Calculations on the (11-20) surface of Nb4AgSnC2 in P-6m2 (7.9 Å film) with PET-MAD-S 1.6 (machine-learned potential) yield a surface energy γ of 2.2 J/m^2.
With PBEsol, we obtain for the (100) surface of Co2B in I4/mcm (9.8 Å film) a work function φ of 4.3 eV.
Calculations on a sheet of W2SeTe3 in P2/m (1 layer) with rVV10 (remark: doubtful) yield a conduction band minimum below the vacuum level of 3.9 eV.
With HLE16, we obtain for a neutral vacancy on the fluorine sublattice (VF) (2-fold site) in tetragonal Rb₂FeF₅ in P4/mmm (simulation box of 32 atoms) (remark: not the ground state) a total spin moment per cell of 19 Bohr magnetons and a max. atomic spin moment m_s of 4.079 Bohr magnetons.
With SG4, we obtain for the (010) orthorhombic Al₅PAsSb₃ surface in Imm2 (film 8.4 angstroms in thickness) a conduction band minimum below the vacuum level of 4.2 eV.
Calculations on the (100) surface of TiAl2 in Pmmn (4.6 Å film) with r2SCAN+rVV10 yield a density of states within about 0.2 eV of the Fermi energy of 1.061 states/eV per atom.
With BEEF-vdW, we obtain for CuInSbS4 in Imma an E_f of -0.4 eV atom⁻¹.
Calculations on a sheet of MgSn4ZnO6 in Cm (1 layer) with r2SCAN+D3(BJ) yield a calculated bandgap of 2.7 eV.
Calculations on the (100) tetragonal Ca₂AsH surface in P4/nmm (film 10.9 angstroms in thickness) with HSE06 yield a film thickness measured between the outermost atomic centers of 9.663 Å and a shortest nearest-neighbor distance of 2.215 Å.
With r2SCAN, we obtain for a 2D sheet of monoclinic HfTa₂Te₆ in C2/m (2L) a density of states within about 0.2 eV of the Fermi energy of 0.568 states/eV per atom.
With r2SCAN, we obtain for rhombohedral Ba₃SrO₃ in R3m a bulk modulus B of 37 GPa.
Calculations on a neutral vacancy on the potassium sublattice (VK) in tetragonal KInTe₂ in I4/mcm (simulation box of 32 atoms) with HSE12 yield a calculated largest gap near E_F of 1.755 eV and a max. atomic spin moment m_s of 0.051 Bohr magnetons.